Computed values

Formula, Space group, Case, Method, Remark, Result
Cu3 Ni1, Pm-3m, -, PBEsol, without LO-TO splitting, top optical phonon 276 cm⁻¹
Fe5CoSe6, P-3m1, -, PET-OMat-S (machine-learned potential), without LO-TO splitting, top optical phonon 180 cm⁻¹
ordered PbS0.2Se0.2Te0.6, I4mm, -, LDA, doubtful: the gap is so narrow that the bands may be inverted, mean electron mass 0.19 electron masses
H6 Sr2 Zn1, I4/mmm, -, PBEsol, -, energy of formation -0.42 eV per atom
Ag1 Au1 Sn3, C2, "+4.5% [100] uniaxial strain, lateral dimensions fixed", PBEsol, -, calculated band gap 0.00 eV
Co1 Ni1 Pt1 Ru1, Pmmm, -, SevenNet-0 (machine-learned potential), -, energy of formation 0.04 eV per atom
Zn2InAl3O8, Cm, "-4.5% biaxial strain in the (010) plane, other dimensions held", PBE, doubtful, hole mass (harmonic mean over directions) 1.903 m_e
As1 Sb1 Sn1 Zn1, R3m, +2% [1-100] uniaxial strain, PET-OMAD-S (machine-learned potential), -, "energy relative to the unstrained cell 2.332 meV/atom; uniaxial stress, positive in tension 1.360 GPa"
Ge2 Si3 Sn1, Imm2, -, LDA, -, volume 22.3 Å³ per atom
As2 B5 N1 P2, R3m, -, PET-OMAD-S (machine-learned potential), -, energy of formation -0.12 eV per atom
Ba1 Bi2 Sn2, P-3m1, -, LDA, -, volume 34.8 Å³ per atom
CoPtCu, P3m1, -1.6% biaxial strain in the (0001) plane, PBEsol, -, "density of states within about 0.2 eV of the Fermi level 0.875 states/eV per atom; mean Fermi velocity 3.882 10⁵ m/s; spin polarisation near the Fermi level -62.04 %; largest spin moment on one atom 1.737 μB; energy relative to the unstrained cell 9.906 meV/atom; mean in-plane stress, positive in tension -7.910 GPa"